Simulation summary

Within v2-sregTM, rhombohedral ZnPbAs2 [R3m, #160] is found to have a calculated VBM–CBM gap of 0.00 eV.
Within r²SCAN, trigonal ordered Sn0.5Ge0.5 [P-3m1, #164] is found to have an average volume per atom of 29.0 Å³ per atom.
Ti2Sn3S7Se3 [P3m1] was studied in HSE06+D3(BJ), where its calculated E_g (direct) equals 0.916 eV and its reciprocal of the direction-averaged inverse hole effective mass equals 0.236 mₑ.
hexagonal MoRh5 [P-62m, #189] was studied in PBEsol, where its calculated VBM–CBM gap equals 0.00 eV.